Computed values

La3GaSn6 (space group No. 65) was studied in r2SCAN meta-GGA, where its 4p orbital population per Ga atom (occupied states) equals 1.7, its EF-referenced center of mass of the occupied Ga 4p partial DOS equals -2.73 eV, its 5s orbital population per Sn atom (occupied states) equals 1.4, its EF-referenced center of mass of the occupied Sn 5s partial DOS equals -6.97 eV, its 5p orbital population per Sn atom (occupied states) equals 2.5 and its EF-referenced center of mass of the occupied Sn 5p partial DOS equals -2.19 eV.